Within r2SCAN+rVV10, Mn₂TaTe₃ (P2₁/m, #11) is found to have a number of electrons in occupied 3d states per Mn atom of 5.6, an occupied Mn 3d band center relative to the Fermi level of -3.14 eV, a number of electrons in occupied 5d states per Ta atom of 4.2, an occupied Ta 5d band center relative to the Fermi level of -2.71 eV, a number of electrons in occupied 5s states per Te atom of 1.8 and an occupied Te 5s band center relative to the Fermi level of -11.93 eV.
Within r2SCAN, Al₃Mg₃Sc₂ (Pm, #6) is found to have a reflectivity at 450 nm of 55 %, a reflectivity at 550 nm of 57 %, a reflectivity at 633 nm of 59 % and a reflectivity at 650 nm of 60 %.